DFT results

1. Si [Fd-3m], ordered alloy with Te substituting for 1 of 16 Si atoms, neutral Si15Te supercell, space group F-43m, (111)[11-2] shear, all other stress components relaxed: HSE06 on r2SCAN geometries (remark: on a coarse k-mesh that may miss the band edges) HOMO–LUMO gap at the maximum r2SCAN stress (zero if the dopant introduces carriers) 0.00 eV